DFT results

We ran PBE+D3(BJ) on Zn substituting for In (site 2 of 4) in In4TeSe2S [P3m1] (1 in 16) and found that its a-axis length is 4.047 Å, its cell length c is 16.63 Å, its ⟨d$_{NN}$⟩ (dopant site, 4-fold coordination) is 2.525 Å and its volume change per atom is -1.965 %.